Simulation summary

cubic NbFe₂ in #227, neutral vacant niobium site (VNb), 24-atom supercell / r²SCAN / average nearest-neighbor outward relaxation at the defect site -0.054 angstrom / max. displacement of host atoms 0.201 angstrom
Mg4LaZn8 in C2/m, neutral Zn-on-Mg antisite (site 1 of 2), 26-atom cell / r²SCAN / average nearest-neighbor outward relaxation at the defect site -0.026 angstrom / max. displacement of host atoms 0.121 angstrom